{"compound": "O vacancy with added SH near the a-SiO2/a-InGaZnO4 interface", "system": "within non-crystalline InGaZnO4, 1.3 Å from interface no. 1", "method": "hybrid DFT (HSE06)", "remark": "one site in one model; the passivant doesn't stay bonded at the defect", "integrated spin density in charge state +1 [Bohr magnetons]": 0.00}
{"compound": "a Ga vacancy near the interface of Al2SiO5 on GaN(0001)", "system": "0.8 Å into the GaN from interface 1, the Ga face, (0001), of GaN against Al2SiO5, at a site bonded to 3 N + 1 O", "method": "hybrid DFT (HSE06)", "remark": "one site in one model; the defect moves or rebonds away from this site", "integrated spin density in charge state +3 [Bohr magnetons]": 0.00, "shortest N–N internuclear distance across the vacancy with defect charge q = +3 [Å]": 1.10}
{"compound": "Zn on Se's site in free-standing monolayer 2H-WSe2", "method": "hybrid DFT (HSE06)", "remark": "such sites, shapes and spins missed their lab check", "total magnetic moment (spin only) in charge state -1 [Bohr magnetons]": 1, "nearest-neighbour Zn–W distance in charge state -1 [Å]": 2.56, "Bader charge of the Zn atom in charge state -1 [e]": 0.24, "total magnetic moment (spin only) in charge state -2 [Bohr magnetons]": 0.0, "nearest-neighbour Zn–W distance in charge state -2 [Å]": 2.55, "Bader charge of the Zn atom in charge state -2 [e]": 0.19}
{"compound": "N_O defect near the interface between amorphous Al2O3 and the amorphous InGaZnO4 beneath it", "system": "a-Al2O3 side, 1.4 Å from interface 2, site with 3 Al nearest neighbors", "method": "hybrid DFT (HSE06)", "remark": "one site in one model", "integrated spin density in charge state -1 [Bohr magnetons]": 0.00, "shortest interatomic distance from the N atom to a bonded neighbour, Al, charge state -1 [Å]": 1.801, "IAO charge of the N atom, charge state -1 [e]": -1.15}
{"compound": "Hf on Si's site near the interface of monoclinic HfO2(001) on amorphous SiO2", "system": "a-SiO2 side, 0.9 Å from interface 2, site with 4 O nearest neighbors", "method": "hybrid DFT (HSE06)", "remark": "one site in one model", "integrated spin density in charge state 0 [Bohr magnetons]": 0.00, "shortest interatomic distance from the Hf atom to a bonded neighbour, O, charge state 0 [Å]": 1.927, "IAO charge of the Hf atom, charge state 0 [e]": 1.58}
{"compound": "As_Ga near the pseudomorphic In0.5Ga0.5As/InP(001) heterointerface", "system": "d = 8.1 Å from interface 1 into In0.5Ga0.5As, NN: 4 As", "method": "hybrid DFT (HSE06)", "remark": "one site in one model", "integrated spin density in charge state 0 [Bohr magnetons]": 0.00, "nearest-neighbour distance of the As atom (As–As), q = 0 [Å]": 2.587, "IAO charge of the As atom, charge state 0 [e]": 0.21}
{"compound": "an N vacancy with added O near the interface of SiO2 on the polar faces of Al0.25Ga0.75N", "system": "1.3 Å into the Al0.25Ga0.75N from interface 1, the metal face, (0001), of Al0.25Ga0.75N against SiO2", "method": "hybrid DFT (HSE06)", "remark": "one site in one model", "integrated spin density in charge state 0 [Bohr magnetons]": 1, "shortest interatomic distance from the O atom to a bonded neighbour, Al, charge state 0 [Å]": 1.897, "IAO charge of the O atom, charge state 0 [e]": -0.75, "largest atomic Hirshfeld spin population, on Ga, charge state 0 [Bohr magnetons]": 0.54}
{"compound": "H-decorated V_O near the interface between SiO2 and the polar GaN surfaces", "system": "depth 2.5 Å in a-SiO2 from interface 1 with the Ga face (0001) of GaN", "method": "hybrid DFT (HSE06)", "remark": "one site in one model; the passivant doesn't stay bonded at the defect", "integrated spin density in charge state -1 [Bohr magnetons]": 0.00, "shortest interatomic distance from the H atom to a bonded neighbour, Ga, charge state -1 [Å]": 1.534, "IAO charge of the H atom, charge state -1 [e]": -0.13}
{"compound": "an As vacancy with added H near the interface of Al2O3 on As-terminated GaAs(001)", "system": "0.7 Å into the GaAs from interface 1, the upper As-terminated (001) face of GaAs against Al2O3", "method": "hybrid DFT (HSE06)", "remark": "one site in one model; its depth differs with its charge", "integrated spin density in charge state +2 [Bohr magnetons]": 0.00, "shortest interatomic distance from the H atom to a bonded neighbour, Al, charge state +2 [Å]": 1.724, "IAO charge of the H atom, charge state +2 [e]": -0.23}
{"compound": "interstitial-type O defect near the boundary of non-crystalline HfO2 on non-crystalline Al2O3", "system": "5.5 Å from interface 1 in a-Al2O3, coordinated by 1 Al and 1 O in the +1 charge state and by 3 Al in the -2 charge state", "method": "hybrid DFT (HSE06)", "remark": "one site in one model", "integrated spin density in charge state 0 [Bohr magnetons]": 0.00, "nearest-neighbour distance of the O atom (O–O), q = 0 [Å]": 1.488, "IAO charge of the O atom, charge state 0 [e]": -0.47}
{"compound": "As vacancy near the interface of pseudomorphic In0.5Ga0.5P on GaAs(001)", "system": "d = 7.7 Å from interface 1 into GaAs, NN: 4 Ga", "method": "hybrid DFT (HSE06)", "remark": "one site in one model", "integrated spin density in charge state 0 [Bohr magnetons]": 1, "shortest Ga–Ga internuclear distance across the vacancy with defect charge q = 0 [Å]": 2.89, "largest atomic Hirshfeld spin population, on Ga, charge state 0 [Bohr magnetons]": 0.32}
{"compound": "substitutional carbon defect (C_Si) near the Al2O3-on-SiC interface (4H polytype, (0001) plane)", "system": "3-C, 1-O bonded site 1.0 Å into 4H-SiC from interface 1, Si face (0001) against Al2O3", "method": "hybrid DFT (HSE06)", "remark": "one site in one model", "integrated spin density in charge state +2 [Bohr magnetons]": 0.00, "shortest interatomic distance from the C atom to a bonded neighbour, O, charge state +2 [Å]": 1.333, "IAO charge of the C atom, charge state +2 [e]": 0.43}